DFT results

We ran the RPA on a reaction (on r2SCAN's orbitals, with some energies from r2SCAN) on ScNb2O6 (P4_2/mnm, no. 136) (reaction: anode_Li) (remark: from its rivals) and found that its average discharge voltage to a 0.05 V cutoff vs. Li metal (RPA) is 1.12 V.